Simulation summary

Within r2SCAN+rVV10, Ag2 Ge1 Hg1 Se2 Te2 in C2 is found to have an avg. Bader vol. (Ag) of 23.7 Å3, an avg. Bader vol. (Hg) of 28.3 Å3, an avg. Bader vol. (Ge) of 18.5 Å3, an avg. Bader vol. (Te) of 36.3 Å3 and an avg. Bader vol. (Se) of 29.9 Å3.
Within r²SCAN, Au1 Pd2 Sb1 in Fm-3m is found to have an avg. Bader vol. (Pd) of 16.2 Å3, an avg. Bader vol. (Au) of 18.4 Å3 and an avg. Bader vol. (Sb) of 18.4 Å3.
Cu3 Pt2 in C2/m was studied in r²SCAN, where its absorption cross section per unit volume of a small sphere in water from 400 to 700 nm equals 16 μm²/μm³ and its absorption cross section per unit volume of a small sphere in water from 700 to 1350 nm equals 4.0 μm²/μm³.
K2 Pu1 Se4 U1 in P2/m was studied in r2SCAN+rVV10, where its electron occupation of the 3p subshell per potassium atom equals 6.0, its DOS-weighted average of E − EF over occupied K 3p states equals -14.97 eV, its electron occupation of the 6d subshell per uranium atom equals 2.0, its electron occupation of the 5f subshell per uranium atom equals 3.1, its DOS-weighted average of E − EF over occupied U 5f states equals -0.67 eV and its electron occupation of the 6d subshell per plutonium atom equals 1.9.